Simulation summary

Compound & Space group & Theory & Result \\
\hline
C$_{16}$H$_{12}$O$_{2}$ & P2$_{1}$, No. 4 & r2SCAN+rVV10 & bulk modulus 13 GPa \\
C$_{8}$H$_{7}$NO$_{3}$ & Pc, No. 7 & r2SCAN + spin-orbit coupling & r2SCAN gap with the coupling 3.33 eV \\
Cr$_{3}$O$_{13}$P$_{3}$ & P2$_{1}$/m, No. 11 & r2SCAN+U & magnetisation 0.35 T; spin polarisation at Fermi level 100 % \\
TiRhIrCu & F-43m & r2SCAN meta-GGA & reflectance (450 nm) 64 %; reflectance (550 nm) 51 %; reflectance (633 nm) 57 %; reflectance (650 nm) 54 % \\